compound; case; method; remark; energy measured from the phase-separated perovskites 0.75 SrTiO3 + 0.25 BaTiO3 [meV per formula unit]
perovskite (SrTiO3)_4 containing 1 substitutional Ba at Sr positions; stress-free; HSE06 on r2SCAN+rVV10 geometries; "not checked against measurements; a lower form of the perovskite cell exists"; 21.5